Calculated properties

Al1 Au6 La2 (P-3m1) was studied in PBEsol (remark: doubtful), where its electronic density of states near the Fermi level (within about 0.2 eV) equals 0.424 states/eV per atom. In5 Zn1 Zr4 (P4/mmm) was studied in LAK, where its electronic density of states near the Fermi level (within about 0.2 eV) equals 0.520 states/eV per atom.